Computed values

CuSn3O4 (P4mm), on the lattice of CdSn3O4 | DFT-LDA | density of states within about 0.2 eV of the Fermi energy: 0.228 states/eV per atom
Mn3AlC (Pm-3m) | DFT (PBEsol) | density of states within about 0.2 eV of the Fermi energy: 0.760 states/eV per atom | DOS spin polarization near EF: -41.36 % | max. atomic spin moment ms: 1.260 μB; vs expt.: ordered moment = 1.25 μB (perovskite type, for Mn)
CrVSe2Te2 (P-6m2), (0001)-plane biaxial strain: -3% | DFT (PBE) | density of states within about 0.2 eV of the Fermi energy: 0.446 states/eV per atom | DOS spin polarization near EF: -29.85 % | max. atomic spin moment ms: 0.744 μB
NiGe (P6_3/mmc) | DFT (PBEsol) | density of states within about 0.2 eV of the Fermi energy: 0.479 states/eV per atom | mean magnitude of the group velocity on the Fermi surface: 7.034 10⁵ m/s | relative energy vs. the Pnma polymorph: 40.67 meV per atom
rhombohedral Ni3S2 | WC | density of states within about 0.2 eV of the Fermi energy: 0.416 states/eV per atom
FeCoB (Ima2), (001)-plane biaxial strain: +0.75% | DFT-LDA | density of states within about 0.2 eV of the Fermi energy: 0.841 states/eV per atom | DOS spin polarization near EF: -30.63 % | max. atomic spin moment ms: 1.797 μB
Pt (Fm-3m) | PBEsol+SOC | density of states within about 0.2 eV of the Fermi energy: 1.649 states/eV per atom | mean magnitude of the group velocity on the Fermi surface: 3.877 10⁵ m/s
GeSSe (P3m1) | DFT-LDA | density of states within about 0.2 eV of the Fermi energy: 0.220 states/eV per atom
TiCrCN (R3m) | DFT-LDA (remark: not the ground state) | density of states within about 0.2 eV of the Fermi energy: 0.738 states/eV per atom | mean magnitude of the group velocity on the Fermi surface: 2.059 10⁵ m/s | DOS spin polarization near EF: 36.27 % | max. atomic spin moment ms: 0.528 μB
MoW3 (Fm-3m), (001)-plane biaxial strain: -2% | DFT (PBEsol) (remark: doubtful: the k-mesh, or the interpolation on it, may be too coarse) | density of states within about 0.2 eV of the Fermi energy: 0.512 states/eV per atom | mean magnitude of the group velocity on the Fermi surface: 5.579 10⁵ m/s
SnCdS2 (P4mm) | rev-vdW-DF2 (remark: doubtful) | density of states within about 0.2 eV of the Fermi energy: 0.134 states/eV per atom
InBTeF4 (F-43m) | DFT-LDA (remark: doubtful) | density of states within about 0.2 eV of the Fermi energy: 0.069 states/eV per atom
Cu3Se2 (Cmm2), (001) biaxial strain, ε∥ = -3.6%, ε⊥ = 0 | r2SCAN meta-GGA | density of states within about 0.2 eV of the Fermi energy: 0.777 states/eV per atom | strain energy per atom: 26.12 meV per atom | average in-plane normal stress (+ tensile, − compressive): -7.009 GPa
NbReS4 (P-6m2) | PBE+D3(BJ) | density of states within about 0.2 eV of the Fermi energy: 0.711 states/eV per atom | DOS spin polarization near EF: 9.70 % | max. atomic spin moment ms: 0.212 μB | isotropic shear modulus μ (Hill approximation): 27.44 GPa | VRH Young's modulus: 67.76 GPa | elastic stiffness coefficient c11: 123.1 GPa
NbV2In (Ama2), +1.5% biaxial strain in the (001) plane, other dimensions held | DFT (PBEsol) | density of states within about 0.2 eV of the Fermi energy: 1.377 states/eV per atom
SrMg (Pm-3m), in the unit cell of SrHg | PBE+D3 | density of states within about 0.2 eV of the Fermi energy: 0.719 states/eV per atom | mean magnitude of the group velocity on the Fermi surface: 5.475 10⁵ m/s